Calculated properties

Crystal  Space group  Method  Remark  Enthalpy of mixing ΔH_mix from the C2 end members SnGeSi₂O₈ and HfGeSi₂O₈ [meV atom⁻¹]
HfSnGe₂Si₄O₁₆  C2  LDA  doubtful: it includes the strain energy of another functional's geometry  -0.868